{"compound": "La2AlSi", "space_group": "Amm2", "system": "(010) surface, 9.0 Å film", "method": "PBEsol+SOC", "surface energy σ [J/m²]": 1.2}